DFT results

Task: estimate the r2SCAN+rVV10 result for the point defect Ag_Pt in sudovikovite (PtSe2) (on 1 of 9 sublattice sites).
Answer: density of states within about 0.4 eV of the Fermi level 0.254 states/eV per atom

Q: What does vdW-DF give for SrPdRhGe2 (I-4m2)?
A: The density of states within about 0.4 eV of the Fermi level is 0.610 states/eV per atom.

Q: What does r²SCAN give for the point defect N_i⁰ in Sc3O (P6_322) (24 atoms per supercell)?
A: The density of states within about 0.4 eV of the Fermi level is 1.044 states/eV per atom.

Task: estimate the HSE06 result for the point defect V_Pd⁰ (site 1 of 3) in Pd5Al6 (C2/m) (33 atoms per supercell).
Answer: density of states within about 0.4 eV of the Fermi level 0.243 states/eV per atom

Task: estimate the HSE06 result for the point defect Sc_Rh⁰ (next to 7 Ga, 6 Rh and 1 Sc) in ScRh6Ga5 (C2/m) (36 atoms per supercell).
Answer: density of states within about 0.4 eV of the Fermi level 0.262 states/eV per atom

Task: estimate the r²SCAN result for a neutral Ca vacancy (13-fold site) in Ca9In4N (P-1) (28-atom cell).
Answer: density of states within about 0.4 eV of the Fermi level 0.607 states/eV per atom

Q: What does HSE06 give for a neutral Ti-on-W antisite in HfWTi3C5 (R3m) (40-atom cell)?
A: The density of states within about 0.4 eV of the Fermi level is 0.171 states/eV per atom.

Q: What does HSE06 give for As substituting for Si in MgLaPdSi2 (I-4m2) (1 in 10)?
A: The density of states within about 0.4 eV of the Fermi level is 0.194 states/eV per atom.

Task: estimate the r²SCAN result for Ga substituting for Co in CoAl11 (P-3m1) (1 in 4).
Answer: density of states within about 0.4 eV of the Fermi level 0.402 states/eV per atom, spin polarisation near the Fermi level -3.37 % and largest spin moment on one atom 0.687 μB

Q: What does SG4 give for Y9Cu2Pd22Au3 (P1) (two widely spaced dopants)?
A: The density of states within about 0.4 eV of the Fermi level is 0.456 states/eV per atom.

Task: estimate the BLYP result for Ti2CrRh (P4/mmm).
Answer: density of states within about 0.4 eV of the Fermi level 0.834 states/eV per atom

Task: estimate the PBEsol+SOC result for Pd (Fm-3m).
Answer: density of states within about 0.4 eV of the Fermi level 1.797 states/eV per atom

Task: estimate the r²SCAN result for the point defect V_Rh⁰ in Rh2PdSb (I4/mmm) (32 atoms per supercell).
Answer: density of states within about 0.4 eV of the Fermi level 0.813 states/eV per atom

Q: What does HISS give for the point defect Sn_Al (next to 6 Al and 6 Cu) in Cu3Al4 (R-3m) (with 6.25% tin)?
A: The density of states within about 0.4 eV of the Fermi level is 0.247 states/eV per atom.

Q: What does r2SCAN+rVV10 give for the point defect Co_As in Ag3AsO4 (P-43n) (on 1 of 4 sublattice sites)?
A: The density of states within about 0.4 eV of the Fermi level is 0.292 states/eV per atom, the spin polarisation near the Fermi level is -9.51 %, the net spin moment of the cell is 5.974 μB and the largest spin moment on one atom is 2.964 μB.

Q: What does PBEsol give for the point defect Al_B in CuAl2-type Fe2B (on 1 of 8 sublattice sites)?
A: The density of states within about 0.4 eV of the Fermi level is 0.871 states/eV per atom, the spin polarisation near the Fermi level is -9.72 % and the largest spin moment on one atom is 1.826 μB.